Calculated properties

Calculations on CsMoCl3 (space group C2/c) with r2SCAN+U yield a maximum magnetic moment on an individual atom of 2.76 Bohr magnetons, a μ0M of 0.00 T and an energy advantage of parallel spin alignment over the best alternative arrangement of -59 meV per magnetic atom.